First-principles data

Task: estimate the r²SCAN+rVV10 result for monoclinic ZrPu2K3Se6 (C2/m, no. 12).
Answer: total magnetic moment per atom 0.92 μB/atom

Task: estimate the r2SCAN meta-GGA result for orthorhombic Gd4ON3 (Cmmm, no. 65).
Answer: total magnetic moment per atom 0.00 μB/atom

Q: What does r2SCAN meta-GGA give for tetragonal Al2IrV (P4/mmm, no. 123)?
A: The total magnetic moment per atom is 0.00 μB/atom.

Q: What does r2SCAN meta-GGA give for MnCo2NiN (P4/mmm)?
A: The total magnetic moment per atom is 1.48 μB/atom.

Task: estimate the r2SCAN meta-GGA result for orthorhombic CrVC (P2_12_12, no. 18).
Answer: total magnetic moment per atom 0.00 μB/atom

Q: What does r²SCAN+U give for trigonal NpHgNaBr6 (P312, no. 149)?
A: The total magnetic moment per atom is 0.00 μB/atom.

Q: What does r²SCAN+U give for Li3TiV3O8 (C2/m)?
A: The total magnetic moment per atom is 0.13 μB/atom.

Q: What does r2SCAN meta-GGA give for Ag14Mn2Se9 (P-3)?
A: The total magnetic moment per atom is 0.00 μB/atom.

Q: What does r2SCAN meta-GGA give for NiPd6Au2 (C2/m)?
A: The total magnetic moment per atom is 0.29 μB/atom.

Q: What does r2SCAN meta-GGA give for Y10Sn3Sb3 (P-62m)?
A: The total magnetic moment per atom is 0.00 μB/atom.

Q: What does r²SCAN+U give for monoclinic V2TiNa2O6 (C2/m, no. 12)?
A: The total magnetic moment per atom is 0.00 μB/atom.

Task: estimate the r2SCAN meta-GGA result for monoclinic TcCdO4 (C2/c, no. 15).
Answer: total magnetic moment per atom 0.00 μB/atom

Q: What does r²SCAN+U give for MgCo2F6 (R3)?
A: The total magnetic moment per atom is 0.00 μB/atom.

Q: What does r2SCAN meta-GGA give for monoclinic AuBi2GdO6 (P2/m, no. 10)?
A: The total magnetic moment per atom is 0.00 μB/atom.

Q: What does r2SCAN meta-GGA give for orthorhombic AuGd (Cmcm, no. 63)?
A: The total magnetic moment per atom is 0.00 μB/atom.

Task: estimate the r²SCAN+rVV10 result for tetragonal NiRb3O2 (P4_2/mnm, no. 136).
Answer: total magnetic moment per atom 0.17 μB/atom